Computed values

We ran r²SCAN+U on CrZrNbO6 [P42nm] and found that its electrons per atom (filled shells, O 2p) is 4.9 and its band centre from the valence band top (filled shells, O 2p) is -3.07 eV.

When RaPa2S6 [P-31m] is calculated with r²SCAN+rVV10, the electrons per atom (filled shells, Pa 6d) is 2.7, the electrons per atom (filled shells, Pa 5f) is 1.6, the band centre from the valence band top (filled shells, Pa 5f) is -1.00 eV, the electrons per atom (filled shells, S 3p) is 4.5 and the band centre from the valence band top (filled shells, S 3p) is -1.52 eV.